Task: estimate the harmonic transition-state theory on RPBE//rev-vdW-DF2 result for CNH(a) → NH(a) + C(a) on the ruthenium (0001) surface.
Answer: 200 °C forward rate constant, log10(k/s⁻¹) 1.3, 300 °C forward rate constant, log10(k/s⁻¹) 3.3, 400 °C forward rate constant, log10(k/s⁻¹) 4.7 and log10(k_rev/s⁻¹) at 300 °C, per site at unit coverages -3.1

Task: estimate the harmonic transition-state theory on RPBE//rev-vdW-DF2 result for Al(CH3)* + H* → Al* + CH4* on the Mo(111) surface.
Answer: log10 of the forward rate constant in site⁻¹ s⁻¹ at 200 °C and unit coverages 4.8, log10 of the forward rate constant in site⁻¹ s⁻¹ at 300 °C and unit coverages 6.3, log10 of the forward rate constant in site⁻¹ s⁻¹ at 400 °C and unit coverages 7.3 and log10(k_rev/s⁻¹) at 300 °C, per site at unit coverages 5.5

Q: What does harmonic transition-state theory on rev-vdW-DF2 give for Rh(C2H4)F5(a) → RhF5(a) + C2H4(a) on the rhodium (111) surface (remark: this method missed its lab check on barriers)?
A: The 200 °C forward rate constant, log10(k/s⁻¹) is -0.4, the 300 °C forward rate constant, log10(k/s⁻¹) is 2.2, the 400 °C forward rate constant, log10(k/s⁻¹) is 4.0 and the log10(k_rev/s⁻¹) at 300 °C, per site at unit coverages is -2.6.

Task: estimate the harmonic transition-state theory on rev-vdW-DF2 result for Ir(acac)3* → Ir(acac)2* + acac* on O-precovered Ir(111) (5.0 O/nm²) (1.61 nm² cell, acac: acetylacetonate) (remark: this method missed its lab check on clean surfaces' barriers; DFT didn't follow the whole path; may be too fast, as any rise to the separated fragments isn't counted).
Answer: 200 °C forward rate constant, log10(k/s⁻¹) 0.8, 300 °C forward rate constant, log10(k/s⁻¹) 3.2 and 400 °C forward rate constant, log10(k/s⁻¹) 4.8

Task: estimate the harmonic transition-state theory on rev-vdW-DF2 result for MoOCl2* decomposition to MoCl2* + O* over Mo/N-terminated β-Mo2N(001) (remark: this method missed its lab check on barriers).
Answer: 200 °C forward rate constant, log10(k/s⁻¹) 2.0, 300 °C forward rate constant, log10(k/s⁻¹) 3.9, 400 °C forward rate constant, log10(k/s⁻¹) 5.2 and log10(k_rev/s⁻¹) at 300 °C, per site at unit coverages 7.4